Calculated properties

Q: What does DFT (r2SCAN) give for iridium solute at the Σ5 (310)[001] coincidence-site-lattice symmetric tilt boundary in bcc molybdenum (solute swapped for a Mo atom 2.1 Å from the plane of the boundary, one per 0.78 nm² of boundary area) (remark: this method missed its lab check)?
A: The segregation energy from substitutional solution in bulk molybdenum (negative when the solute is bound) is -0.64 eV.